{"formula": "tetragonal K2PbSnCl6", "sg": "P4/mmm", "xc": "DFT-LDA", "remark": "doubtful: it includes the strain energy of another functional's geometry", "ΔH_f [eV/atom]": -1.48}